First-principles data

W2Ag (Fmmm), (001) surface, 13.9 Å film | DFT (PBEsol) | surface energy γ: 4.06 J m-2
cobalt(001) slab (Fd-3m, No. 227), 6.0 Å film | SevenNet-0 (machine-learned potential) | surface energy γ: 2.29 J m-2 [experiment: Co (Fm-3m): mean surface energy 1.95 J/m² (solid-vapour, near melting point)]
Mg2Zn(001) slab (C2/c, No. 15), 12.4 Å film | DFT-LDA (remark: doubtful: it includes the strain energy of another functional's geometry) | surface energy γ: 0.67 J m-2
rock salt zirconium mononitride(001) slab (Fm-3m, No. 225), 9.1 Å film | DFT (PBEsol) | surface energy γ: 1.67 J m-2
zinc blende gallium antimonide(110) slab (F-43m, No. 216), 4.3 Å film | DFT (PBEsol) | surface energy γ: 0.47 J m-2
HfSi4C5 (I-4), (100) surface, 3.5 Å film | DFT (PBE) (remark: doubtful: it includes the strain energy of another functional's geometry) | surface energy γ: 2.57 J m-2
Ta2O5 (Cmmm), (110) surface, 7.4 Å film | MACE-MPA-0 (machine-learned potential) | surface energy γ: 0.55 J m-2
Sc2InN3(110) slab (I4/mmm, No. 139), 4.5 Å film | SevenNet-0 (machine-learned potential) | surface energy γ: 0.89 J m-2
IrAl3(11-20) slab (P63/mmc, No. 194), 10.7 Å film | DFT (PBEsol) (remark: doubtful: it includes the strain energy of another functional's geometry) | surface energy γ: 1.44 J m-2
WMo(100) slab (Cmmm, No. 65), 9.4 Å film | SevenNet-l3i5 (machine-learned potential) | surface energy γ: 4.39 J m-2
yttrium niobate(100) slab (P21, No. 4), 5.1 Å film | SevenNet-0+D3(BJ) (machine-learned potential) | surface energy γ: 1.12 J m-2
Hf2Nb3(010) slab (Fmmm, No. 69), 4.9 Å film | DFT (PBE) | surface energy γ: 1.74 J m-2